compound & symmetry & system & functional & remark & formation energy [eV/atom] & measured \\
\hline
rock-salt ScSe & Fm-3m & - & GGA-PBEsol & doubtful: it includes the strain energy of another functional's geometry & -1.67 & - \\
ordered Zr₀.₅Ti₀.₅Se₂ & P2/m, monoclinic & 2D slab, 1 layer & PBE+D3(BJ) & - & -1.09 & - \\
ZrTa2C3 & P21/m & - & PET-OMat-S (machine-learned potential) & - & -0.78 & - \\
TaNbSb2 & Imm2 & - & GGA-PBE & doubtful: it includes the strain energy of another functional's geometry & -0.05 & - \\
PtPdNi₂SiGe₃ & Pm, monoclinic & - & GGA-PBE & doubtful: it includes the strain energy of another functional's geometry & -0.40 & - \\
ordered W₀.₅Mo₀.₅S₂ & Cm, monoclinic & 2D slab, 1 layer & DFT-LDA & - & -1.10 & - \\
GeSb2Te4 & R3m & sheet, 1 layer & optB88-vdW & - & -0.06 & - \\
FeAlF5 & Immm & - & vdW-DF-C09 & doubtful: it includes the strain energy of another functional's geometry & -2.90 & - \\
ordered W₀.₅Mo₀.₅Si₂ & C2/m, monoclinic & - & MACE-MPA-0 (machine-learned potential) & - & -0.43 & - \\
TaNbO4 & Pmmm & - & BLYP & doubtful: it includes the strain energy of another functional's geometry & -2.68 & - \\
GaAlNP & P3m1 & - & GGA-PBE & doubtful: it includes the strain energy of another functional's geometry & -0.39 & - \\
K₂NaLiTa₄O₁₂ & Amm2, orthorhombic & - & GGA-PBEsol & - & -2.72 & - \\
ordered NiSe₀.₅Te₀.₅ & R3m, rhombohedral & 2D slab, 1 layer & MACE-MPA-0 (machine-learned potential) & doubtful: it includes the strain energy of another functional's geometry & -0.21 & - \\
LaCu₂Pt₃ & Cmmm, orthorhombic & - & GGA-PBE & doubtful: it includes the strain energy of another functional's geometry & -0.61 & - \\
spinel cobalt orthosilicate & - & - & GGA-PBEsol & - & -1.62 & Co2SiO4 (Pnma): formation enthalpy -336.2 kcal/mol (298 K) \\
silica (SiO₂) & P6₂22, hexagonal & - & r2SCAN+D3(BJ) & - & -3.06 & SiO2 (phase not stated): formation enthalpy -217.7 kcal/mol (298 K, crystalline) \\
Hf₃TiAuZn & Cm, monoclinic & - & optB88-vdW & doubtful: it includes the strain energy of another functional's geometry & -0.31 & - \\
ordered In₀.₅Ga₀.₅Sb & Cm, monoclinic & - & GGA-PBE & - & -0.12 & - \\
MoSTe & R3m, rhombohedral & 2D slab, 1 layer & PET-OMat-S+D3(BJ) (machine-learned potential) & - & -0.48 & - \\
Bi2ScAlO6 & R3 & - & GGA-PBEsol & - & -2.29 & - \\
MoSSe & Cm, monoclinic & 2D slab, 1 layer & PET-OMAD-S (machine-learned potential) & doubtful: it includes the strain energy of another functional's geometry & -0.83 & - \\
W2S3Te & Pmn21 & sheet, 1 layer & r2SCAN+D3(BJ) & - & -0.66 & - \\
HfZrTa₂Se₈ & - & 2D slab & PET-MAD-S 1.6 (machine-learned potential) & - & -1.19 & - \\
In₂GaAs₃ & P3m1, trigonal & - & GGA-PBE & doubtful: it includes the strain energy of another functional's geometry & -0.24 & - \\
tantalum pentoxide (Ta₂O₅) & Cmmm, orthorhombic & - & r2SCAN+D3(BJ)-ATM & - & -3.08 & Ta2O5 (phase not stated): formation enthalpy -2090 kJ/mol (298 K) \\
Si₂CGe & R3m, rhombohedral & - & GGA-PBE & doubtful: it includes the strain energy of another functional's geometry & 0.38 & - \\
Sb₃In₂GaSe₆Te₃ & - & 2D slab & GGA-PBEsol & - & -0.29 & - \\
MoCr2Ge6 & C222 & - & GGA-PBEsol & doubtful: it includes the strain energy of another functional's geometry & -0.05 & - \\
PtPdSi₄ & R3̄m, rhombohedral & - & GGA-PBEsol & doubtful: it includes the strain energy of another functional's geometry & -0.20 & - \\
Mg₂Cd₃ZnTe₆ & C222, orthorhombic & - & GGA-PBE & - & -0.59 & - \\
gamma-Si₂GeN₄ & - & - & PBE+D3(BJ) & doubtful: it includes the strain energy of another functional's geometry & -0.86 & - \\
HfSn2GeO8 & P2/m & - & rSCAN & doubtful: it includes the strain energy of another functional's geometry & -2.37 & - \\